First-principles data

- titanium–lutetium neutral-atom pair in isolation, lowest-energy electronic solution found, head-on encounter, energy as E_CM: scalar-relativistic r2SCAN (remark: not checked against measurements) closest-approach distance at 300 eV 0.831 Å, closest-approach distance at 1000 eV 0.611 Å, closest-approach distance at 3000 eV 0.4387 Å
- strontium–lutetium neutral-atom pair in isolation, lowest-energy electronic solution found, head-on encounter, energy as E_CM: scalar-relativistic ωB97M-V (remark: not checked against measurements) closest-approach distance at 1000 eV 0.687 Å, closest-approach distance at 3000 eV 0.508 Å
- boron–iron neutral-atom pair in isolation, lowest-energy electronic solution found, head-on encounter, energy as E_CM: scalar-relativistic Hartree-Fock (remark: not checked against measurements) closest-approach distance at 3 eV 1.437 Å, closest-approach distance at 10 eV 1.158 Å, closest-approach distance at 30 eV 0.918 Å, closest-approach distance at 100 eV 0.687 Å, closest-approach distance at 300 eV 0.4987 Å, closest-approach distance at 1000 eV 0.3132 Å
- an isolated pair of neutral Re and Au atoms, lowest electronic state found, head-on collision, by centre-of-mass energy: scalar-relativistic MP2 (remark: not checked against measurements; lacks spin-orbit coupling, which matters here) closest-approach distance at 1 eV 2.032 Å, closest-approach distance at 30 eV 1.516 Å, closest-approach distance at 100 eV 1.249 Å, closest-approach distance at 300 eV 1.014 Å
- an isolated pair of neutral Pd and Xe atoms, lowest electronic state found, head-on collision, by centre-of-mass energy: scalar-relativistic LDA (remark: not checked against measurements) closest-approach distance at 1 eV 2.009 Å, closest-approach distance at 3 eV 1.897 Å, closest-approach distance at 10 eV 1.706 Å, closest-approach distance at 30 eV 1.485 Å, closest-approach distance at 100 eV 1.221 Å, closest-approach distance at 300 eV 0.982 Å
- ruthenium–osmium neutral-atom pair in isolation, lowest-energy electronic solution found, head-on encounter, energy as E_CM: scalar-relativistic r2SCAN (remark: not checked against measurements) closest-approach distance at 300 eV 0.951 Å, closest-approach distance at 1000 eV 0.725 Å, closest-approach distance at 3000 eV 0.533 Å
- fluorine–tellurium neutral-atom pair in isolation, lowest-energy electronic solution found, head-on encounter, energy as E_CM: scalar-relativistic MP2 (remark: not checked against measurements) closest-approach distance at 1000 eV 0.4874 Å, closest-approach distance at 3000 eV 0.3195 Å
- beryllium–silicon neutral-atom pair in isolation, lowest-energy electronic solution found, head-on encounter, energy as E_CM: scalar-relativistic MP2 (remark: not checked against measurements) closest-approach distance at 1000 eV 0.2403 Å, closest-approach distance at 3000 eV 0.1273 Å
- an isolated pair of neutral Mn and Pb atoms, lowest electronic state found, head-on collision, by centre-of-mass energy: scalar-relativistic ωB97M-V (remark: not checked against measurements) closest-approach distance at 300 eV 0.897 Å, closest-approach distance at 1000 eV 0.659 Å, closest-approach distance at 3000 eV 0.4775 Å
- xenon–lead neutral-atom pair in isolation, lowest-energy electronic solution found, head-on encounter, energy as E_CM: scalar-relativistic CCSD(T) (remark: not checked against measurements) closest-approach distance at 300 eV 1.065 Å, closest-approach distance at 1000 eV 0.795 Å, closest-approach distance at 3000 eV 0.581 Å
- scandium–tungsten neutral-atom pair in isolation, lowest-energy electronic solution found, head-on encounter, energy as E_CM: scalar-relativistic MP2 (remark: not checked against measurements; lacks spin-orbit coupling, which matters here) closest-approach distance at 30 eV 1.287 Å, closest-approach distance at 100 eV 1.053 Å
- zinc–platinum neutral-atom pair in isolation, lowest-energy electronic solution found, head-on encounter, energy as E_CM: scalar-relativistic Hartree-Fock (remark: not checked against measurements) closest-approach distance at 300 eV 0.889 Å, closest-approach distance at 1000 eV 0.663 Å, closest-approach distance at 3000 eV 0.4899 Å
- an isolated pair of neutral He and Ge atoms, lowest electronic state found, head-on collision, by centre-of-mass energy: scalar-relativistic LDA (remark: not checked against measurements) closest-approach distance at 1000 eV 0.2293 Å, closest-approach distance at 3000 eV 0.1299 Å
- calcium–selenium neutral-atom pair in isolation, lowest-energy electronic solution found, head-on encounter, energy as E_CM: scalar-relativistic Hartree-Fock (remark: not checked against measurements) closest-approach distance at 1000 eV 0.536 Å, closest-approach distance at 3000 eV 0.3671 Å
- hydrogen–gallium neutral-atom pair in isolation, lowest-energy electronic solution found, head-on encounter, energy as E_CM: scalar-relativistic MP2 (remark: not checked against measurements) closest-approach distance at 1 eV 1.093 Å, closest-approach distance at 3 eV 1.015 Å, closest-approach distance at 10 eV 0.856 Å, closest-approach distance at 30 eV 0.656 Å, closest-approach distance at 100 eV 0.4356 Å, closest-approach distance at 300 eV 0.2862 Å
- copper–barium neutral-atom pair in isolation, lowest-energy electronic solution found, head-on encounter, energy as E_CM: scalar-relativistic ωB97M-V (remark: not checked against measurements) closest-approach distance at 1 eV 2.078 Å, closest-approach distance at 3 eV 1.900 Å, closest-approach distance at 10 eV 1.633 Å, closest-approach distance at 30 eV 1.377 Å, closest-approach distance at 100 eV 1.101 Å, closest-approach distance at 300 eV 0.874 Å
- arsenic–cesium neutral-atom pair in isolation, lowest-energy electronic solution found, head-on encounter, energy as E_CM: scalar-relativistic PBE0 (remark: not checked against measurements) closest-approach distance at 1000 eV 0.675 Å, closest-approach distance at 3000 eV 0.4748 Å
- bromine–xenon neutral-atom pair in isolation, lowest-energy electronic solution found, head-on encounter, energy as E_CM: scalar-relativistic Hartree-Fock (remark: not checked against measurements) closest-approach distance at 1 eV 2.697 Å, closest-approach distance at 3 eV 2.327 Å, closest-approach distance at 10 eV 1.941 Å, closest-approach distance at 30 eV 1.594 Å, closest-approach distance at 100 eV 1.246 Å, closest-approach distance at 300 eV 0.950 Å
- oxygen–osmium neutral-atom pair in isolation, lowest-energy electronic solution found, head-on encounter, energy as E_CM: scalar-relativistic LDA (remark: not checked against measurements; lacks spin-orbit coupling, which matters here) closest-approach distance at 1 eV 1.253 Å, closest-approach distance at 3 eV 1.227 Å, closest-approach distance at 10 eV 1.157 Å, closest-approach distance at 30 eV 1.039 Å, closest-approach distance at 100 eV 0.858 Å
- nitrogen–sulfur neutral-atom pair in isolation, lowest-energy electronic solution found, head-on encounter, energy as E_CM: scalar-relativistic PBE0 (remark: not checked against measurements) closest-approach distance at 1 eV 1.166 Å, closest-approach distance at 3 eV 1.131 Å, closest-approach distance at 10 eV 1.048 Å, closest-approach distance at 30 eV 0.921 Å, closest-approach distance at 100 eV 0.731 Å, closest-approach distance at 300 eV 0.505 Å
- magnesium–mercury neutral-atom pair in isolation, lowest-energy electronic solution found, head-on encounter, energy as E_CM: scalar-relativistic r2SCAN (remark: not checked against measurements) closest-approach distance at 1000 eV 0.560 Å, closest-approach distance at 3000 eV 0.3876 Å
- an isolated pair of neutral N and Ca atoms, lowest electronic state found, head-on collision, by centre-of-mass energy: scalar-relativistic CCSD(T) (remark: not checked against measurements; the basis may hold a barely bound electron too tightly) closest-approach distance at 300 eV 0.545 Å
- hydrogen–bismuth neutral-atom pair in isolation, lowest-energy electronic solution found, head-on encounter, energy as E_CM: scalar-relativistic LDA (remark: not checked against measurements; lacks spin-orbit coupling, which matters here) closest-approach distance at 1 eV 1.254 Å, closest-approach distance at 3 eV 1.177 Å, closest-approach distance at 10 eV 1.016 Å, closest-approach distance at 30 eV 0.811 Å, closest-approach distance at 100 eV 0.573 Å
- an isolated pair of neutral Ca and Ru atoms, lowest electronic state found, head-on collision, by centre-of-mass energy: scalar-relativistic r2SCAN (remark: not checked against measurements) closest-approach distance at 1 eV 1.689 Å, closest-approach distance at 3 eV 1.598 Å, closest-approach distance at 10 eV 1.443 Å, closest-approach distance at 30 eV 1.255 Å, closest-approach distance at 100 eV 1.014 Å, closest-approach distance at 300 eV 0.802 Å